Calculated properties

HfAu₃ (Pmmn, no. 59), top-surface normal (110), J ∥ [001], single crystal, p = 0, b > a setting by r2SCAN + a Boltzmann size-effect model (remark: not checked against measurements; its bulk resistivity comes from a calculation that missed its lab check) → square-wire resistivity at 295 K (5 nm wide) 76.1 μΩ cm, square-wire resistivity at 295 K (10 nm wide) 55.0 μΩ cm, square-wire resistivity at 295 K (20 nm wide) 44.2 μΩ cm